Simulation summary

quartz (SiO2) in P3221
functional: Tersoff (force field)
energy relative to the C2221 structure: -25.22 meV/atom